PBEsol run on Ca2Al3 (Fdd2) finished: ΔEf = -0.3 eV/atom
LDA run on CrB2 (P63/mmc, #194) finished: ΔEf = -0.5 eV/atom [measured: CrB2 (P6/mmm): formation enthalpy -130 kJ/mol (298 K)]
PET-OMat-S (machine-learned potential) run on TaNbWCu3 (Pm, #6) finished: ΔEf = 0.2 eV/atom
r2SCAN run on TiCoRuCu (F-43m, #216) finished: ΔEf = -0.1 eV/atom
HSE06 run on Rb2NbCl6 (Fm-3m) (remark: doubtful: it includes the strain energy of another functional's geometry) finished: ΔEf = -1.7 eV/atom [measured: formation enthalpy -1619 kJ/mol]
HSE06 run on ordered Cs0.75K0.25Au (Pm-3m, #221) finished: ΔEf = -0.2 eV/atom
LDA run on La3YO (Pm-3m) finished: ΔEf = -1.3 eV/atom
AM05 run on Ti8Al2BiSb (P-1, #2) (remark: doubtful: it includes the strain energy of another functional's geometry) finished: ΔEf = -0.3 eV/atom
PBEsol run on BaYAgSSe2 (Cmcm) finished: ΔEf = -1.6 eV/atom
PBEsol run on TiAu5 (P-62m, #189) finished: ΔEf = -0.2 eV/atom
PET-OMAD-S (machine-learned potential) run on CaAuAg (Imm2, #44) finished: ΔEf = -0.5 eV/atom
MS-B86bl run on Mg3Sc4Ti (P4/mmm, #123) finished: ΔEf = 0.0 eV/atom
HSE06 run on Ni5SiAs (P4/mmm) (remark: doubtful: it includes the strain energy of another functional's geometry) finished: ΔEf = -0.4 eV/atom
RPA@r²SCAN run on SnI2 (R-3m, #166) finished: ΔEf = -0.7 eV/atom [measured: SnI2 (C2/m): formation enthalpy -143.5 kJ/mol (298 K)]
r²SCAN+SOC run on Ru2PtGa4 (I4/mmm, #139) finished: ΔEf = -0.4 eV/atom
r2SCAN run on LaScO3 (P-6m2) finished: ΔEf = -3.4 eV/atom
PBEsol run on ZrSbSe (Immm, #71) finished: ΔEf = -1.0 eV/atom
PBEsol run on Mg2Sc6C (Fm-3m) finished: ΔEf = -0.2 eV/atom
PBEsol run on AgScTe2 (P-4m2, #115) finished: ΔEf = -0.6 eV/atom
PET-OMat-S (machine-learned potential) run on V5Cu (Cmmm, #65) finished: ΔEf = 0.1 eV/atom
r²SCAN+rVV10 run on CaAuMnSi2 (I-4m2, #119) finished: ΔEf = -0.5 eV/atom
HSE06 run on ordered YSi0.75Ge1.25 (C2, #5) finished: ΔEf = -0.5 eV/atom
PBEsol run on ScPbO2Cl (I4mm, #107) finished: ΔEf = -2.2 eV/atom
MS0 run on CaAgSiGe2 (I4mm, #107) (remark: doubtful: it includes the strain energy of another functional's geometry) finished: ΔEf = -0.2 eV/atom
SevenNet-0+D3(BJ) (machine-learned potential) run on Mg4HgZnO6 (P-3m1, #164) finished: ΔEf = -2.2 eV/atom
r2SCAN run on Hf2Ta3NbC6 (P-3m1) finished: ΔEf = -0.9 eV/atom
PBEsol run on TiNbRu4Rh2Al4 (C2/m) finished: ΔEf = -0.8 eV/atom
r²SCAN+rVV10 run on Fe3AlNi2 (P3m1, #156) finished: ΔEf = 0.0 eV/atom
mBEEF run on Al4NPAs2 (P-42m, #111) finished: ΔEf = -0.7 eV/atom
PBEsol run on Ca2AuPd (P4/mmm, #123) finished: ΔEf = -0.7 eV/atom
r2SCAN run on Ti3Ru5 (P-6m2, #187) finished: ΔEf = -0.1 eV/atom
r2SCAN run on HfNbMo2N4 (P2/m, #10) finished: ΔEf = -0.9 eV/atom